First-principles data

According to r2SCAN+rVV10, KHgAsSe3 (No. 11) has an energy above the ground-state hull of 50 meV atom⁻¹, an E_coh of 2.65 eV/atom, a crystal density of 5.67 g/cc and a DFT+SOC formation energy of -0.514 eV/atom.
At the DFT (r2SCAN) level, Ca2Pd4Ga3 (No. 64) shows an optical reflectivity R at 450 nm of 49 %, an optical reflectivity R at 550 nm of 59 %, an optical reflectivity R at 633 nm of 63 % and an optical reflectivity R at 650 nm of 64 %.
At the DFT (r2SCAN) level, Hf4FeNiP2 (No. 6) shows an elastic stiffness constant C46 of 12.5 GPa.
According to DFT (r2SCAN), SrPuV2O8 (I-4m2) has a magnetic moment per atom of 0.33 Bohr magnetons per atom.
At the hybrid DFT (HSE06) level, C17H13FO4S (No. 2) shows a computed lowest direct bandgap of 2.97 eV and a computed SOC-corrected band gap of 2.87 eV.
According to DFT (r2SCAN), ilmenite NaSbO3 (R-3) has an electron eff. mass (ab plane) of 0.37 m_e and an electron m* (∥ c) of 0.57 m_e.
At the DFT (r2SCAN) level, BaSrCaMgSi2O8 (No. 156) shows an E_f of -3.25 eV/atom.
According to DFT (r2SCAN), K3In(AsO4)2 (No. 12) has an E_f of -1.82 eV/atom.
According to DFT (r2SCAN), Hf3RuAl3Ge2 (No. 189) has a cell volume per atom of 16.9 Å^3/atom.
At the DFT (r2SCAN) level, Sc4HfIn5 (No. 123) shows an optical reflectivity R at 450 nm of 48 %, an optical reflectivity R at 550 nm of 47 %, an optical reflectivity R at 633 nm of 47 % and an optical reflectivity R at 650 nm of 47 %.
At the r2SCAN+rVV10 level, La8Sb3Te4Se (No. 166) shows a La 5d projected DOS at the Fermi level (states/eV per La atom) of 0.67, a La 4f projected DOS at the Fermi level (states/eV per La atom) of 0.13, a Sb 5s projected DOS at the Fermi level (states/eV per Sb atom) of 0.002, a Sb 5p projected DOS at the Fermi level (states/eV per Sb atom) of 0.078, a Te 5s projected DOS at the Fermi level (states/eV per Te atom) of 0.003 and a Te 5p projected DOS at the Fermi level (states/eV per Te atom) of 0.067.
According to r2SCAN shifted to the HSE06 gap, CuSbAsO6 (No. 15) has a n(0) of 1.96, an electronic part of the relative permittivity (ε_el) of 3.83, a refractive index at a wavelength of 589 nm of 2.00, a Δn(λ → ∞) of 0.057, a double refraction for 589 nm light of 0.062 and an Abbe number (ν_d) of 28.